When a pair made of substitutional Si on the Hf site and an O vacancy in monoclinic hafnium dioxide (charge 0, on the O site with 3 Hf at 2.04 to 2.14 Å) is calculated with r2SCAN meta-GGA (remark: such values missed their lab check), the initial-state O 1s binding-energy shift from the perfect crystal (one atom 2.0 Å from the defect's centre) is 0.47 eV, the initial-state O 1s binding-energy shift from the perfect crystal (one atom 2.1 Å from the defect's centre) is 0.37 eV, the initial-state O 1s binding-energy shift from the perfect crystal (one atom 2.7 Å from the defect's centre) is 0.28 eV, the initial-state O 1s binding-energy shift from the perfect crystal (one atom 2.8 Å from the defect's centre, the lower in value of 2 sorts there) is -0.73 eV, the initial-state O 1s binding-energy shift from the perfect crystal (one atom 2.8 Å from the defect's centre, the higher in value of 2 sorts there) is -0.54 eV and the initial-state O 1s binding-energy shift from the perfect crystal (one atom 2.9 Å from the defect's centre, the lower in value of 2 sorts there) is 0.11 eV. We ran r2SCAN meta-GGA on substitutional Fe on the Si site in quartz (silicon dioxide) (P3221) (net spin 3 μB at charge +1 and 4 μB at charge 0) (remark: from an extrapolated curve; such barriers missed their lab check, and real ones can be far lower) and found that its classical capture barrier from the configuration-coordinate curves (hole capture at charge 0) is 0.08 eV and its Marcus capture barrier (hole capture at charge 0) is 0.09 eV. We ran r2SCAN meta-GGA on Al migration by the vacancy mechanism in W (Pm-3n) (on W's site, paired with a vacancy of W) and found that its Bader charge of Al (in the lowest state) is 1.32 e, its magnetic moment of Al (in the lowest state) is 0.0 μB, its relaxation volume (in the lowest state) is -8.3 Å³ and its shortest Al-W distance (in the lowest state) is 2.77 Å. We ran r²SCAN with spin–orbit coupling + Boltzmann transport with a constant mean free path on RhHfGe (P-62m) (r2SCAN structure) (remark: the same calculation in r2SCAN missed its lab check) and found that its ordinary weak-field Hall coefficient at 295 K (negative if electron-like) (field along a) is 2.20 ×10⁻¹⁰ m³/C, its ordinary weak-field Hall coefficient at 295 K (negative if electron-like) (field along c) is 7.05 ×10⁻¹⁰ m³/C and its ordinary weak-field Hall coefficient at 295 K (negative if electron-like) (averaged over directions) is 3.82 ×10⁻¹⁰ m³/C.